Computed values

Q: What does HSE06 give for a neutral fluorine vacancy (V_F) (next to 1 Cr) in Ag2 Cr1 F8 Ga1 (Cmmm, orthorhombic) (24-atom host supercell, chemical potentials taken from the elemental phases) (remark: doubtful: it includes the strain energy of another functional's geometry)?
A: The formation energy is 4.2 eV.

Task: estimate the revTPSS result for the (11-20) surface of Pb4SnSSe4 (R3m) (6.4 Å film).
Answer: calculated band gap 0.7 eV

Q: What does HSE06 give for an Al4 As1 Sb3(11-20) slab (P3m1, trigonal) (thickness t = 8.5 Å)?
A: The mean distance to the nearest neighbour is 2.562 Å, the distance between the film's outermost nuclei is 7.112 Å and the shortest distance between two atoms is 2.399 Å.

Q: What does PBEsol give for lanthanum on the tantalum site (La_Ta) in A15 Ta3Sn (on 1 of 24 sublattice sites)?
A: The substitution energy is 2.1 eV.